Calculated properties

1. maslovite (BiPtTe): r2SCAN K$_0$ 95 GPa
2. RbTi$_2$(PO$_4$)$_3$ [P2$_1$3, no. 198]: r2SCAN total magnetic moment per atom 0.0 Bohr magnetons per atom
3. LiVO(P$_2$O$_7$) [P2$_1$/c, no. 14], F-for-O substitution: the study of a defect in HSE06 (on r²SCAN's structures) HSE06 energy separation between the deepest defect level and the nearest band edge 1.20 eV, E$_C$ − E$_D$ of the dopant (HSE06) 2.10 eV
4. TlV$_4$Se$_5$S$_3$ [Cm, no. 8]: r2SCAN formation energy from the elements -0.9 eV/atom